Simulation summary

O2SSeTe2 (Pm) (+2% equibiaxial strain in (001)) was studied in HSE06+D3, where its calculated E_gap equals 2.10 eV.
Within SCAN+rVV10, AgMg4Pd2Rh (R-3m) is found to have a N(E) within ~0.2 eV of E_F of 0.421 states/eV per atom.